Calculated properties

Li₂NiFe₂O₅ (#15) | r²SCAN+U | bulk modulus K: 158 GPa
Mg5Fe3H20 (I-4m2) | r²SCAN | cell volume per atom: 7.0 Å3/atom
Sc₃PtZn₂ (#164), (01-14) facet | r²SCAN | workfunction: 3.53 eV
RbHgF₂ (#2) | HSEsol | net magnetic moment μ: 0.00 Bohr magnetons per atom